Simulation summary

1. clean W(110), reaction [C7H7N]H* + Hf(NMe2)4 → [C7H7N]Hf(NMe2)3* + HNMe2 (Hf(NMe2)4 = tetrakis(dimethylamido)hafnium) at a full inhibitor layer of p-toluidine (bound by toluidine → C7H8N* + ½ H2; 2.0 per nm²), 1.48 nm² surface unit cell: r2SCAN+rVV10 transition-state Bader charge of the reacting H atom 0.49 e, transition-state Bader charge of the reacting Hf atom 2.38 e
2. m-ZrO$_2$($\bar{1}$11) hydroxylated with 4.5 bridging OH nm⁻², reaction O-H* + RuO4 → O-RuO3(OH)*, 1.33 nm² surface unit cell: r2SCAN+rVV10 transition-state Bader charge of the reacting H atom 0.61 e, transition-state Bader charge of the reacting Ru atom 2.42 e
3. clean Ru(0001), reaction [C6H5N]H* + Ti(NMe2)4 → [C6H5N]Ti(NMe2)3* + HNMe2 (Ti(NMe2)4 = tetrakis(dimethylamido)titanium) at a full inhibitor layer of aniline (bound by aniline → C6H6N* + ½ H2; 1.9 per nm²), 1.57 nm² surface unit cell: r2SCAN+rVV10 transition-state Bader charge of the reacting H atom 0.49 e, transition-state Bader charge of the reacting Ti atom 2.04 e
4. amorphous SiO$_2$ with 4.1 OH groups per square nanometer, reaction O-H* + (O)2SiHCl* → (O)3SiH* + HCl (later ligand exchange; following O-H* + SiHCl3 → O-SiHCl2* + HCl and then O-H* + O-SiHCl2* → (O)2SiHCl* + HCl; the grafted Si is bonded to two O of the surface), surface cell area 1.45 nm²: r2SCAN+rVV10 (remark: one patch of a glass that a learned potential made) transition-state Bader charge of the reacting H atom 0.50 e, transition-state Bader charge of the reacting O atom -1.59 e, transition-state Bader charge of the reacting Si atom 3.16 e, transition-state Bader charge of the reacting Cl atom -0.52 e
5. a-Si$_3$N$_4$ with 4.3 NH$_2$/nm² and 4.3 NH/nm², reaction N-H* + HfCl4 → N-HfCl3* + HCl at a full inhibitor layer of butyltrihydroxysilane (bound by Si(nBu)(OH)3 + NH2* → SiC4H11O3* + NH3; 3.4 per nm²), less one molecule per cell,, 1.16 nm² surface unit cell: r2SCAN+rVV10 (remark: an unconfirmed saddle; one patch of a glass that a learned potential made; the reference layer relaxed to a lower form; the slab has a lower form) transition-state Bader charge of the reacting H atom 0.35 e, transition-state Bader charge of the reacting Hf atom 2.60 e, transition-state Bader charge of the reacting Cl atom -0.37 e
6. amorphous HfO2 with 6.7 OH per nm², reaction C2F3O2* + H* → CF3COOH at a full inhibitor layer of CF3COOH (bound by CF3COOH + OH* → C2O2F3* + H2O; 4.2 per nm²), 1.19 nm² cell: r2SCAN+rVV10 (remark: one patch of a glass that a learned potential made) transition-state Bader charge of the reacting H atom 0.66 e
7. amorphous TiO$_2$ surface bearing 4.1 OH groups per nm², reaction O-H* + RuO4 → O-RuO3(OH)*, 1.46 nm² surface unit cell: r2SCAN+rVV10 (remark: one patch of a glass that a learned potential made) transition-state Bader charge of the reacting H atom 0.62 e, transition-state Bader charge of the reacting Ru atom 2.44 e
8. TiN(111) covered by a complete O layer continuing the N sublattice, with H on one third of the O atoms, reaction OH* + AcOH → OAc* + H2O (AcOH = acetic acid), 0.93 nm² surface unit cell: r2SCAN+rVV10 (remark: the saddle may be that of another motion) transition-state Bader charge of the reacting H atom 0.65 e
9. amorphous Al$_2$O$_3$ surface bearing 7.2 OH groups per nm², reaction O-H* + Hf(MeCp)2Me2 → O-Hf(MeCp)2Me* + CH4 (Hf(MeCp)2Me2 = dimethylbis(methylcyclopentadienyl)hafnium), 2.22 nm² surface unit cell: r2SCAN+rVV10 (remark: one patch of a glass that a learned potential made; the slab has a lower form) transition-state Bader charge of the reacting H atom 0.48 e, transition-state Bader charge of the reacting Hf atom 2.25 e, transition-state Bader charge of the reacting C atom -0.42 e